{"compound": "Cr3Si-type Nb3Si(321) slab", "method": "GGA-PBEsol", "surface energy γ [J/m2]": 2.38}
{"compound": "InAlS3", "space_group": "P61, #169", "method": "r²SCAN+rVV10, averaged at 300 K", "avg. mh* [m_0]": 2.81}
{"compound": "Ba8Sr7Rh(O2)16", "space_group": "P1, #1", "method": "r²SCAN", "volume per atom [Å³/atom]": 15.7}
{"compound": "La4Zn3Bi8", "space_group": "I-42m, #121", "method": "r²SCAN+rVV10", "total magnetic moment per atom [μ_B/atom]": 0.00}